Calculations on monoclinic CaZnSn (space group No. 12) with r2SCAN meta-GGA yield an EPC constant λ of 0.450 and an electron mean free path λ (300 K) of 6.091 nm.